{"compound": "tetragonal Hf3Pd5(110)", "space_group": "No. 123", "system": "film thickness 7.2 Å", "method": "r2SCAN", "mean distance to the nearest neighbour [Å]": 2.702, "distance between the film's outermost nuclei [Å]": 4.750, "shortest distance between two atoms [Å]": 2.660}
{"compound": "trigonal SrMgAu2Ga2(10-10)", "space_group": "No. 164", "system": "film thickness 11.6 Å", "method": "r2SCAN", "mean distance to the nearest neighbour [Å]": 2.730, "distance between the film's outermost nuclei [Å]": 10.48, "shortest distance between two atoms [Å]": 2.494}
{"compound": "tetragonal Nb5IrRh4(101)", "space_group": "No. 123", "system": "film thickness 11.2 Å", "method": "r2SCAN", "mean distance to the nearest neighbour [Å]": 2.683, "distance between the film's outermost nuclei [Å]": 10.52, "shortest distance between two atoms [Å]": 2.620}
{"compound": "orthorhombic Co5Ag3(100)", "space_group": "No. 44", "system": "film thickness 5.3 Å", "method": "PBEsol", "mean distance to the nearest neighbour [Å]": 2.369, "distance between the film's outermost nuclei [Å]": 4.511, "shortest distance between two atoms [Å]": 2.256}
{"compound": "tetragonal Ta2Mo(110)", "space_group": "No. 139", "system": "film thickness 6.8 Å", "method": "r2SCAN", "mean distance to the nearest neighbour [Å]": 2.719, "distance between the film's outermost nuclei [Å]": 4.480, "shortest distance between two atoms [Å]": 2.703}
{"compound": "tetragonal MoRuAl(110)", "space_group": "No. 107", "system": "film thickness 10.4 Å", "method": "r2SCAN", "mean distance to the nearest neighbour [Å]": 2.557, "distance between the film's outermost nuclei [Å]": 8.578, "shortest distance between two atoms [Å]": 2.518}
{"compound": "cubic RuCo2Al(110)", "space_group": "No. 225", "system": "film thickness 6.1 Å", "method": "PBEsol", "mean distance to the nearest neighbour [Å]": 2.445, "distance between the film's outermost nuclei [Å]": 4.237, "shortest distance between two atoms [Å]": 2.388}
{"compound": "hexagonal Co3Al(11-20)", "space_group": "No. 187", "system": "film thickness 5.1 Å", "method": "PBEsol", "mean distance to the nearest neighbour [Å]": 2.353, "distance between the film's outermost nuclei [Å]": 4.304, "shortest distance between two atoms [Å]": 2.305}
{"compound": "TaW4Mo", "space_group": "P-3m1", "system": "(10-10) surface, 11.7 Å film", "method": "r2SCAN", "mean distance to the nearest neighbour [Å]": 2.646, "distance between the film's outermost nuclei [Å]": 10.11, "shortest distance between two atoms [Å]": 2.522}
{"compound": "cubic Co2AlSi(110)", "space_group": "No. 225", "system": "film thickness 3.9 Å", "method": "PBEsol", "mean distance to the nearest neighbour [Å]": 2.367, "distance between the film's outermost nuclei [Å]": 2.401, "shortest distance between two atoms [Å]": 2.330}
{"compound": "orthorhombic Sr3AgIn(001)", "space_group": "No. 63", "system": "film thickness 11.3 Å", "method": "r2SCAN", "mean distance to the nearest neighbour [Å]": 3.291, "distance between the film's outermost nuclei [Å]": 8.649, "shortest distance between two atoms [Å]": 3.136}
{"compound": "orthorhombic Sc2Ga3AlN6(010)", "space_group": "No. 65", "system": "film thickness 12.8 Å", "method": "HSE06", "mean distance to the nearest neighbour [Å]": 2.062, "distance between the film's outermost nuclei [Å]": 10.65, "shortest distance between two atoms [Å]": 1.991}
{"compound": "delta-lithium metaaluminate(110)", "system": "film thickness 8.2 Å", "method": "HSE06", "mean distance to the nearest neighbour [Å]": 1.838, "distance between the film's outermost nuclei [Å]": 6.960, "shortest distance between two atoms [Å]": 1.741}
{"compound": "trigonal Ti2Ni3Si4(11-20)", "space_group": "No. 164", "system": "film thickness 3.8 Å", "method": "r2SCAN", "mean distance to the nearest neighbour [Å]": 2.272, "distance between the film's outermost nuclei [Å]": 2.012, "shortest distance between two atoms [Å]": 2.241}
{"compound": "rhombohedral BaNiGa2(11-20)", "space_group": "No. 166", "system": "film thickness 8.3 Å", "method": "r2SCAN", "mean distance to the nearest neighbour [Å]": 2.651, "distance between the film's outermost nuclei [Å]": 7.043, "shortest distance between two atoms [Å]": 2.378}
{"compound": "tetragonal titanium orthosilicate(100)", "space_group": "No. 113", "system": "film thickness 8.7 Å", "method": "HSE06", "mean distance to the nearest neighbour [Å]": 1.756, "distance between the film's outermost nuclei [Å]": 8.400, "shortest distance between two atoms [Å]": 1.696}